First-principles data

HgZn5Se3S3 (Pmm2) by r²SCAN => crystallographic density Dx 5.41 g/cm³, energy relative to competing phases 30 meV per atom, cohesive energy 2.81 eV/atom
α-VO(SO4) (P4/n) by r2SCAN+U => crystallographic density Dx 3.50 g/cm³; vs experimental value: density = 3.36 g/cm³ (α, powder, X-ray density)
1T-TaSe2 (P-3m1, no. 164) by vdW-DF-cx => crystallographic density Dx 8.83 g/cm³, energy relative to competing phases 21 meV per atom, total DOS at the Fermi energy 0.49 per eV per atom; vs experimental value: density = 8.569 g/cm³ (1T)
CeV4O12 (I4_1/acd, no. 142) by r²SCAN => crystallographic density Dx 3.40 g/cm³, energy relative to competing phases -17 meV per atom, cohesive energy 6.05 eV/atom
ZrTc2 (P6_3/mmc, no. 194) by r²SCAN => crystallographic density Dx 9.34 g/cm³, energy relative to competing phases -47 meV per atom, cohesive energy 6.42 eV/atom, total DOS at the Fermi energy 0.90 per eV per atom
Sm2BeO4 (Pna21) by PBEsol => crystallographic density Dx 7.73 g/cm³
SrWO4 (I41/amd) by r2SCAN+rVV10 => crystallographic density Dx 5.56 g/cm³, energy relative to competing phases 67 meV per atom, cohesive energy 6.45 eV/atom; vs experimental value: SrWO4 (scheelite, I41/a): density = 6.354 g/cm³
cotunnite HfO2 (Pnma, no. 62) by r²SCAN => crystallographic density Dx 11.76 g/cm³, energy relative to competing phases 116 meV per atom, cohesive energy 7.70 eV/atom; vs experimental value: HfO2 (phase not stated): density = 10 g/cm³, cohesive energy = 7.98 eV per atom (atomization enthalpy at 298 K, from measured heats, thermochemical cycle)
Mg3HfNi8Ga4 (P-6m2, no. 187) by r²SCAN => crystallographic density Dx 7.48 g/cm³, energy relative to competing phases 59 meV per atom, cohesive energy 4.10 eV/atom, total DOS at the Fermi energy 0.56 per eV per atom
Mn2Fe3Al3 (C2/m, no. 12) by r²SCAN => crystallographic density Dx 5.86 g/cm³, energy relative to competing phases 56 meV per atom, cohesive energy 4.11 eV/atom, total DOS at the Fermi energy 0.53 per eV per atom
CrHfSbO6 (P2_1/c, no. 14) by r2SCAN+U => crystallographic density Dx 7.41 g/cm³, energy relative to competing phases 38 meV per atom
CdInGaSnP4 (P222) by r2SCAN+rVV10 => crystallographic density Dx 4.69 g/cm³, energy relative to competing phases 31 meV per atom, cohesive energy 3.35 eV/atom